Simulation summary

Sr4SeS3 in C2/m, N on S's site, site 4i at 0.25 0 0.75; r²SCAN+rVV10 with HSE06 band edges (remark: further charges may be stable); ZPL position for electron capture by a center of charge 0 1.65 eV; reorganization energy for electron capture by the q = 0 defect 0.66 eV; average vibrational quantum for electron capture by a centre of charge 0 20 meV; lower-bound Huang-Rhys factor for capture of an electron by the defect with charge 0 32.7; classical barrier for nonradiative electron capture in the 0 charge state 0.37 eV; vertical emission energy for radiative electron capture by the 0 state 0.99 eV
Ba₃O₈P₂ in R3̄m, S_O, site 6c at 0 0 0.33; r²SCAN with HSE06 band edges; ZPL position for electron capture by a center of charge +2 5.44 eV; reorganization energy for electron capture by the q = +2 defect 3.00 eV; average vibrational quantum for electron capture by a centre of charge +2 62 meV; classical barrier for nonradiative electron capture in the +2 charge state 0.50 eV; vertical emission energy for radiative electron capture by the +2 state 2.44 eV; emission FWHM at 300 K for electron capture in charge state +2 1.11 eV